First-principles data

According to PBE, a neutral Se_{S} center in Zn3SSe2 (space group P3m1, trigonal) (24-atom simulation cell) has an average outward breathing displacement of the defect's nearest neighbours of 0.080 Å and a maximum displacement of a host atom from its unrelaxed position of 0.101 Å. At the PBEsol level, a neutral V_{Al} center in scandium aluminum nitride (ScAl3N4) (space group Pm-3m, cubic) (32-atom simulation cell) shows an average outward breathing displacement of the defect's nearest neighbours of 0.165 Å and a maximum displacement of a host atom from its unrelaxed position of 0.183 Å. At the r²SCAN level, a neutral Nb-on-Ti antisite in TiNbN2 (space group I41/amd) (32-atom cell) shows an average outward breathing displacement of the defect's nearest neighbours of 0.054 Å and a maximum displacement of a host atom from its unrelaxed position of 0.067 Å. At the LDA level, a neutral Sb_{Al} center in InAl2AsSb2 (space group I-4m2, tetragonal) (30-atom simulation cell) shows an average outward breathing displacement of the defect's nearest neighbours of 0.236 Å and a maximum displacement of a host atom from its unrelaxed position of 0.426 Å. At the PBEsol level, a neutral V_{Ta} center in TaNbCN (space group P3m1, trigonal) (36-atom simulation cell) shows an average outward breathing displacement of the defect's nearest neighbours of 0.133 Å and a maximum displacement of a host atom from its unrelaxed position of 0.250 Å. At the PBE+D3(BJ) level, a neutral V_{Mo} center (site 1 of 4) in Mo4SSe7 (space group P3m1, trigonal) (36-atom simulation cell) shows an average outward breathing displacement of the defect's nearest neighbours of -0.039 Å and a maximum displacement of a host atom from its unrelaxed position of 0.044 Å. At the PBE level, a neutral V_{Pb} center in Ta-In-Pb compound Ta6InPb (space group Pm-3, cubic) (32-atom simulation cell) shows an average outward breathing displacement of the defect's nearest neighbours of -0.146 Å and a maximum displacement of a host atom from its unrelaxed position of 0.160 Å. At the r²SCAN level, a neutral V_{Na} center (12-fold site) in indium sodium oxide (InNa3O2) (space group Pmmm, orthorhombic) (24-atom simulation cell) shows an average outward breathing displacement of the defect's nearest neighbours of 0.101 Å and a maximum displacement of a host atom from its unrelaxed position of 0.104 Å.